Computed values

Task: estimate the r2SCAN+U result for the (110) surface of VSn2NaO6 (P21/c, no. 14) (on: cation).
Answer: adsorption energy of H2O on a metal or metalloid ion -1.17 eV, adsorption energy of NH3 on a metal or metalloid ion -1.39 eV and adsorption energy of H2O on a metal or metalloid ion less that of NH3 0.22 eV

Task: estimate the DFT (r2SCAN) result for the (001) surface of Li4TeO5 (P-1, no. 2).
Answer: adsorption energy of H2O on a metal or metalloid ion -1.00 eV, adsorption energy of NH3 on a metal or metalloid ion -0.88 eV and adsorption energy of H2O on a metal or metalloid ion less that of NH3 -0.12 eV